Computed values

Crystal & Space group & Case & Functional & Remark & Result \\
\hline
Si & Fd-3m & in shear on (110) along [001], other stresses relaxed & DFT (r2SCAN) & - & ΔV/V0 at shear strain γ = 1.4% 0.0 %; ΔV/V0 at shear strain γ = 3.5% 0.0 %; ΔV/V0 at shear strain γ = 7% 0.0 %; ΔV/V0 at shear strain γ = 10.5% 0.0 %; ΔV/V0 at shear strain γ = 14% 0.0 %; ΔV/V0 at shear strain γ = 17.5% -0.2 % \\
beta1-Cu3Al & Fm-3m & (111) top surface, current in that plane and perpendicular to [10-1], single crystal with fully diffuse surfaces & r2SCAN + a Boltzmann size-effect model & not checked against measurements; its bulk resistivity comes from a calculation that missed its lab check; the phonons aren't converged; the lattice has imaginary phonons at 295 K in one or more functionals & 295 K resistivity of a 5 nm-thick film 12.2 μΩ cm; 295 K resistivity of a 10 nm-thick film 8.30 μΩ cm; 295 K resistivity of a 20 nm-thick film 6.20 μΩ cm \\
bare m-HfO2(-111) surface & - & ligand transfer O* + COF2 → O-COF* + F*, which hands F to a top Hf atom (originally bonded to 6 O), 1.31 nm² cell & rev-vdW-DF2//r2SCAN+rVV10 & not checked against measurements & adsorption energy before reaction (negative if bound) -0.64 eV; reaction energy relative to the separated reactants -2.72 eV \\
Ga vacancy with added H near the interface of amorphous Al2O3 on amorphous InGaZnO4 & - & 2.2 Å into the amorphous InGaZnO4 from interface 1 & hybrid DFT (HSE06) & one site in one model; the passivant doesn't stay bonded at the defect & net spin magnetic moment in charge state 0 0.00 Bohr magnetons; d(H–O), shortest bond of the H atom, q = 0 0.969 Å; IAO charge of the H atom, charge state 0 0.40 e \\
gas-phase dissociation Si(iPr)Cl2⁻ → Si(iPr)Cl⁻ + Cl & - & - & ωB97M-V//ωB97X-D3(BJ) & not checked against measurements & dissociation energy (T = 0 K) 4.81 eV \\
surface reaction SiH3_ads → SiH2_ads + H_ads on single-crystal Mo(111) & - & - & optB88-vdW//rev-vdW-DF2 & not checked against measurements & ΔE_rxn (species adsorbed separately) -0.22 eV \\
amorphous TiO2 with 4.1 OH per nm² & - & acetic acid adsorbed, 1.46 nm² cell & r2SCAN+rVV10 & one patch of a glass that a learned potential made & nearest-neighbor distance from the molecule's O to surface Ti 2.16 Å; nearest-neighbor distance from the molecule's H to surface O 1.58 Å; Δd_max(O–H)/d0 upon adsorption 5 %; Bader charge of the adsorbate 0.03 e \\
amorphous Al2O3 surface with OH at an areal density of 7.2 nm⁻² & - & C atom (bonded to 3 H and Si; C-Si 1.85 Å) of intact adsorbed trimethyl(pyrrolidino)silane, coverage 0.90 per nm² & r2SCAN ΔSCF on r2SCAN+rVV10 geometries & its lab check passed, but had no case like this; one small patch, and a learned potential made the glass; the surface is metastable, as it has a lower form; a bond of the surface opens & EB(C 1s) (adsorbate-free surface E_vac = 0, calibrated to one experimental line) 289.40 eV \\
gaseous In(acac)⁺ & - & doublet, cation of: (acetylacetonato)indium & ωB97X-D3(BJ) & - & zero-point energy 3.000 eV \\
tetragonal SrPd2P2 & I4/mmm, no. 139 & r2SCAN structure & DFT (PBEsol) & - & mean Fermi velocity vF 6.57 ×10⁵ m/s \\
the aqueous cleavage of the Si-N bond of Si(NH2)2(OH)-NHSiH3 (a cluster model of silicon nitride) by HF2⁻ with NH4⁺ & - & 3 further explicit waters, etchant at 1 mol/L, its parts already together, associative path & ωB97M-V/SMD//B3LYP-D4 & this method missed its lab check; probably overstates the barrier, as another protonated group would leave first; ωB97M-V's Si-N barriers are far below those from measured etch rates & gas-phase ΔEel part of the activation Gibbs energy at 25 °C 102.0 kJ/mol; continuum solvation contribution to ΔG‡ at 25 °C -51.4 kJ/mol; ΔZPE‡ at 25 °C -6.0 kJ/mol; thermal contribution to the activation enthalpy (excluding zero-point energy) at 25 °C 0.1 kJ/mol; activation entropy term −TΔS‡ at 25 °C -3.6 kJ/mol \\
Cl-covered Si0.5Ge0.5(100) surface (2×1, 1 Cl on each dimer atom) & - & etch step (*Ge)SiCl3 → *GeCl + SiCl2(g) (SiCl2 leaving; once the site has reacted with 2 HCl), at the Si that starts bonded to Cl at 2.03, Cl at 2.03, Cl at 2.04 and Ge at 2.43 Å, whose 2.03 Å bond breaks, whose 2.43 Å bond breaks, 1.22 nm² cell & r2SCAN+rVV10 & this method missed its lab check on barriers; includes the strain of a crowded layer; one random arrangement of the alloy & activation energy 1.96 eV \\
amorphous In-Ga-Zn oxide (In:Ga:Zn = 5:1:3) & - & O atom (bonded to 2 In and 1 Ga; 2.67 Å from the defect) at an O vacancy holding two H (charge +2; as one H on metal and a hydroxyl; the missing O was bonded to 3 In and 1 Ga; nearest metals Ga at 1.8 Å, In at 2.3 Å, In at 2.3 Å, In at 2.3 Å and In at 3.5 Å) & HSE06 on r2SCAN geometries & such values missed their lab check; a learned potential made the glass & ¹⁷O C_Q 5.13 MHz \\
Σ11 (113)[1-10] symmetric tilt grain boundary in CsCl-type NiAl & - & - & PBEsol + Landauer transport & the same calculation in r2SCAN missed its lab check on pure metals' clean boundaries & RA product 0.446 fΩ m²; electron reflection coefficient R (mean) 31.3 %; Landauer G/A 0.7018 ×10¹⁵ S/m² \\
cubic W & Im-3m, no. 229 & Os substituting for W at the unstable stacking fault for 1/2[11-1] slip on (112) & DFT (r2SCAN) & - & Bader charge of Os at the site nearest the fault plane -1.12 e; distance between osmium and its closest atom, for Os on the site nearest the fault plane 2.648 Å; net atomic charge of Os from Bader analysis, far from the fault -1.16 e; nearest-neighbor distance of Os far from the fault 2.75 Å; defect relaxation volume away from the fault, in the bulk-like region -1.6 Å^3 \\
gas-phase dissociative ionization e⁻ + InCl(NMe3) → InCl + NMe3⁺ + 2 e⁻ & - & - & ωB97M-V//ωB97X-D3(BJ) & not checked against measurements & 0 K thermochemical limit for the reaction 8.31 eV \\
a-SiO2 slab with 4.1 surface OH per nm² & - & reaction [C11H19O2]* + Hf(NMe2)4 → NMe2* + [C11H19O2]Hf(NMe2)3* (Hf(NMe2)4 = tetrakis(dimethylamido)hafnium) at a full inhibitor layer of 2,2,6,6-tetramethyl-3,5-heptanedione (enol) (bound by Hthd + OH* → C11H19O2* + H2O; 1.4 per nm²), less one molecule per cell,, 1.45 nm² cell, gas at 10 Pa & transition-state theory on r2SCAN+rVV10 & not checked against measurements; from a constrained structure, not a true saddle; one patch of a glass that a learned potential made; the slab has a lower form; with estimated vibrations & log10(A / s⁻¹) for the reaction from the adsorbed state at 250 °C 13.1; lg(k/s⁻¹) for the reaction starting from the adsorbed state, 250 °C -6.4 \\
the reaction Ta(NH2)I* → TaI* + NH2* on N-terminated ε-TaN(10-11) & - & - & r2SCAN+rVV10//rev-vdW-DF2 & the same calculation in rev-vdW-DF2 missed its lab check & forward barrier Ea,fwd, referenced to the adsorbed reactant 0.71 eV \\
reaction Ru(tmm)* → Ru(CH2C(CH)CH2)* + H* on Ru(10-11) & - & tmm: trimethylenemethane & harmonic transition-state theory on r2SCAN+rVV10//rev-vdW-DF2 & the same calculation in rev-vdW-DF2 missed its lab check on barriers & log₁₀ of the forward rate constant kf (s⁻¹) at 200 °C 9.7; log₁₀ of the forward rate constant kf (s⁻¹) at 300 °C 10.3; log₁₀ of the forward rate constant kf (s⁻¹) at 400 °C 10.7; log10 of the reverse rate coefficient in s⁻¹ per surface site at 300 °C, for unit coverages of the reacting species 6.7 \\
cubic Cu & Fm-3m, no. 225 & Mn impurity on the (111) surface, unreconstructed, with the B step (close-packed, with a triangular microfacet), on the vicinal (332) surface with terraces 11.7 Å wide, one Mn per 7.6 Å of step & r2SCAN+rVV10 on rescaled PBEsol geometries & not checked against measurements; a single point with large forces left, so relaxing it would change the energy; the binding is too near zero to tell its sign & step binding energy (most stable step site vs. most stable terrace site, positive if the step is favored) 0.04 eV; change in step formation energy per unit length when Mn moves from a terrace site to a step site -5 meV/Å; dilute-limit Boltzmann estimate of log10(best step site occupancy/best terrace site occupancy) at 25 °C 0.7; dilute-limit Boltzmann estimate of log10(best step site occupancy/best terrace site occupancy) at 200 °C 0.4; dilute-limit Boltzmann estimate of log10(best step site occupancy/best terrace site occupancy) at 400 °C 0.3 \\
gas-phase reaction GaBr3(NMe3) → GaBr3 + NMe3 & - & - & CCSD(T)//PBE0-D3(BJ) & - & bond strength as the dissociation enthalpy at T = 298 K 161.9 kJ/mol \\
wurtzite AlN with 33.3% Er on the cation sublattice & - & stress-free, one quasi-random Al32Er16N48 cell & hybrid DFT (HSE06) & the same calculation in r2SCAN+rVV10 missed its lab check & thickness-mode electromechanical coupling coefficient kt² 14.2 % \\
one extra Co atom in amorphous SiC:H containing 42% H & - & mean over cells' lowest sites & PBEsol on r2SCAN geometries & not checked against measurements; the glass is a bond-switching model; this method may prefer other sites; charge or spin leaves the guest in some cells; inside a band & E(2+/+) - E_VBM -0.41 eV \\
Ta in place of Hf at the 180° domain wall on (100) in polar orthorhombic (Pca21) HfO2 & - & with the tetragonal pattern kept and the polar layers in register, charge +1, defect at (0, 0, 0) of the non-polar parent's cell, one defect per 51 Å² of wall & HSE06 on r2SCAN+rVV10 geometries & not checked against measurements; the fixed cell favours places midway through a step; uncorrected for its images' field, which can attract the wall & binding energy of the defect to the domain wall, positive for attraction 0.069 eV \\